Calculated properties

[PET-OMat-S (machine-learned potential)] AgInSTe [R3m]: elastic constant C44 = 10.15 GPa, Poisson's ratio (Hill average) = 0.411, longitudinal speed of sound in a polycrystal = 3.175 km/s, transverse speed of sound in a polycrystal = 1.234 km/s, elastic Debye temperature = 133.4 K
[DFT-PBEsol] Ag2CdSSe3Zr [Amm2]: electron effective mass = 0.65 electron masses